First-principles data

| formula | symmetry | system | theory | remark | result |
|---|---|---|---|---|---|
| RbErO₂ | R-3m | electron transport | r2SCAN+SOC | - | S at carrier concentration 1e+18 cm⁻³ and T = 300 K -527 uV/K; S at carrier concentration 1e+19 cm⁻³ and T = 300 K -330 uV/K; S at carrier concentration 1e+20 cm⁻³ and T = 300 K -148 uV/K; S at carrier concentration 1e+21 cm⁻³ and T = 300 K -39 uV/K |
| CuHg₂GaS₄ | I-4 | p-type transport | r2SCAN+SOC | The undoped crystal's own electrons and holes change the coefficient by 10 μV/K or more up to 10¹⁸ per cm³ at 300 K, up to 10²⁰ at 600 K and up to 10²⁰ at 900 K, and the second set's often at heavier doping and lower temperature too. Those values, of which some even have their sign reversed, hang on the gap, and on giving electrons and holes the same relaxation time. r2SCAN usually makes a gap too narrow. HSE06 gives these bands a gap of 0.97 eV | S at carrier concentration 1e+18 cm⁻³ and T = 300 K 242 uV/K; S at carrier concentration 1e+19 cm⁻³ and T = 300 K 391 uV/K; S at carrier concentration 1e+20 cm⁻³ and T = 300 K 220 uV/K; S at carrier concentration 1e+21 cm⁻³ and T = 300 K 80 uV/K |
| tantalum nitride (TaN) | I4₁md | p-type transport | r2SCAN+SOC | The undoped crystal's own electrons and holes change the coefficient by 10 μV/K or more up to 10¹⁸ per cm³ at 600 K and up to 10¹⁹ at 900 K, and the second set's often at heavier doping and lower temperature too. Those values hang on the gap, and on giving electrons and holes the same relaxation time. r2SCAN usually makes a gap too narrow. HSE06 gives these bands a gap of 0.75 eV | S at carrier concentration 1e+18 cm⁻³ and T = 300 K 328 uV/K; S at carrier concentration 1e+19 cm⁻³ and T = 300 K 149 uV/K; S at carrier concentration 1e+20 cm⁻³ and T = 300 K 47 uV/K |
| erbium chloride (ErCl₃) | C2/m | electron transport | hybrid DFT (HSE06) | - | S at carrier concentration 1e+18 cm⁻³ and T = 300 K -599 uV/K; S at carrier concentration 1e+19 cm⁻³ and T = 300 K -403 uV/K; S at carrier concentration 1e+20 cm⁻³ and T = 300 K -226 uV/K; S at carrier concentration 1e+21 cm⁻³ and T = 300 K -82 uV/K |
| HfOS | P213 | holes | r2SCAN+SOC | - | S at carrier concentration 1e+18 cm⁻³ and T = 300 K 548 uV/K; S at carrier concentration 1e+19 cm⁻³ and T = 300 K 352 uV/K; S at carrier concentration 1e+20 cm⁻³ and T = 300 K 168 uV/K; S at carrier concentration 1e+21 cm⁻³ and T = 300 K 59 uV/K |
| NaIn | Fd-3m | electrons | HSE06+SOC | - | S at carrier concentration 1e+18 cm⁻³ and T = 300 K -14 uV/K; S at carrier concentration 1e+19 cm⁻³ and T = 300 K -14 uV/K; S at carrier concentration 1e+20 cm⁻³ and T = 300 K -15 uV/K; S at carrier concentration 1e+21 cm⁻³ and T = 300 K -19 uV/K |
| Ba₂Zn₂ClF₇ | P2₁/m | p-type transport | r2SCAN+SOC | - | S at carrier concentration 1e+18 cm⁻³ and T = 300 K 747 uV/K; S at carrier concentration 1e+19 cm⁻³ and T = 300 K 548 uV/K; S at carrier concentration 1e+20 cm⁻³ and T = 300 K 350 uV/K; S at carrier concentration 1e+21 cm⁻³ and T = 300 K 159 uV/K |
| Li₂Nb₄O₁₁ | C2/m | electron transport | HSE06+SOC | - | S at carrier concentration 1e+18 cm⁻³ and T = 300 K -609 uV/K; S at carrier concentration 1e+19 cm⁻³ and T = 300 K -411 uV/K; S at carrier concentration 1e+20 cm⁻³ and T = 300 K -214 uV/K; S at carrier concentration 1e+21 cm⁻³ and T = 300 K -48 uV/K |
| RbBiS₂ | R-3m | p-type transport | HSE06+SOC | - | S at carrier concentration 1e+18 cm⁻³ and T = 300 K 772 uV/K; S at carrier concentration 1e+19 cm⁻³ and T = 300 K 574 uV/K; S at carrier concentration 1e+20 cm⁻³ and T = 300 K 376 uV/K; S at carrier concentration 1e+21 cm⁻³ and T = 300 K 182 uV/K |
| antiperovskite Sc₃PbB | - | electron transport | HSE06+SOC | - | S at carrier concentration 1e+18 cm⁻³ and T = 300 K 26 uV/K; S at carrier concentration 1e+19 cm⁻³ and T = 300 K 25 uV/K; S at carrier concentration 1e+20 cm⁻³ and T = 300 K 11 uV/K; S at carrier concentration 1e+21 cm⁻³ and T = 300 K -24 uV/K |
| NaSbP₂S₆ | P2₁ | p-type transport | HSE06+SOC | - | S at carrier concentration 1e+18 cm⁻³ and T = 300 K 601 uV/K; S at carrier concentration 1e+19 cm⁻³ and T = 300 K 404 uV/K; S at carrier concentration 1e+20 cm⁻³ and T = 300 K 217 uV/K; S at carrier concentration 1e+21 cm⁻³ and T = 300 K 91 uV/K |
| SrPdF₄ | I4/mcm | electron transport | HSE06+SOC | - | S at carrier concentration 1e+18 cm⁻³ and T = 300 K -647 uV/K; S at carrier concentration 1e+19 cm⁻³ and T = 300 K -449 uV/K; S at carrier concentration 1e+20 cm⁻³ and T = 300 K -257 uV/K; S at carrier concentration 1e+21 cm⁻³ and T = 300 K -102 uV/K |